Computed values

When C9H16Cl2NO8Pr [P-1] is calculated with r2SCAN+rVV10 shifted to the HSE06 gap, the real part of the refractive index at 589 nm with the electric field 19° off the a axis is 1.61, the 589 nm refractive index along an indicatrix axis inclined at 19° to b is 1.73 and the n (λ = 589 nm, E at 17° to c) is 1.78.

When GdNiSn [Pnma] is calculated with r2SCAN, the shortest Ni–Sn bond length is 2.60 Å and the shortest Gd–Ni bond length is 3.01 Å.

We ran r2SCAN on Eu8In3 [P-1] and found that its logarithmic derivative of the magnetic moment with respect to volume is 0.03 and its bulk modulus −V(∂P/∂V) is 23.3 GPa.

We ran r2SCAN+rVV10 on AsTeY [P4/nmm] and found that its atomic volume is 24.9 Å^3/atom.

We ran r2SCAN shifted to the HSE06 gap on As2Be2Mg [P-3m1] and found that its computed offset of the absorption onset above the band gap is 2.41 eV, its absorption threshold for vertical transitions at α = 10 μm⁻¹ is 3.57 eV, its direct-transition absorption coefficient α(589 nm) is 0.00 per μm and its theoretical maximum power conversion efficiency of a 0.5 μm thick solar cell from direct absorption is 0.4 %.

When Ca2PtIn [P4/mmm] is calculated with r2SCAN, the elastic shear modulus is 19.5 GPa, the elastic modulus is 51.7 GPa, the lateral contraction ratio ν is 0.32, the mass per unit volume is 6.62 g/cm3, the bulk modulus −V(∂P/∂V) is 47.0 GPa and the AU is 5.9.

When Pt12ZnIn3 [P4/mmm] is calculated with r2SCAN, the electron occupation of the 5d subshell per platinum atom is 9.0, the normalized first moment of the occupied Pt 5d projected density of states about EF is -3.17 eV, the electron occupation of the 3d subshell per zinc atom is 10, the normalized first moment of the occupied Zn 3d projected density of states about EF is -7.03 eV, the electron occupation of the 5s subshell per indium atom is 1.2 and the normalized first moment of the occupied In 5s projected density of states about EF is -6.44 eV.

When YMgPtZn [F-43m] is calculated with r2SCAN, the mean net atomic charge of Y from Bader analysis is 1.65 e, the mean net atomic charge of Mg from Bader analysis is 1.55 e, the mean net atomic charge of Pt from Bader analysis is -2.35 e and the mean net atomic charge of Zn from Bader analysis is -0.85 e.